CdGeSe4Zn in I-4 | DFT-HSE06 | calculated smallest direct gap: 1.887 eV